First-principles data

formula; symmetry; case; method; result
ScAl2C6; P6/mmm; constrained to the ScAl2B6 lattice; r²SCAN; "R(589 nm) 68.46 %; real refractive index (589 nm) 3.012; absorption index k at 589 nm 4.702; real refractive index (193 nm) 1.420; absorption index k at 193 nm 2.136"
Mg2CrTaN4; P2/m; -; PBEsol; calculated band-gap energy 0.00 eV